r2SCAN run on LaTiPt₂ [No. 225] (remark: not the ground state) finished: lowest zone-center optical phonon frequency (negative if imaginary) = 32.89 cm^-1
PBE run on TiSiC2 [P63mc], +3% uniaxial strain along [0001] finished: lowest zone-center optical phonon frequency (negative if imaginary) = 73.75 cm^-1
SevenNet-0 (machine-learned potential) run on Mg3CdZn2O6 [Pm] finished: lowest zone-center optical phonon frequency (negative if imaginary) = 69.12 cm^-1
SevenNet-0 (machine-learned potential) run on PtNiCo₃ [No. 156] finished: lowest zone-center optical phonon frequency (negative if imaginary) = 82.53 cm^-1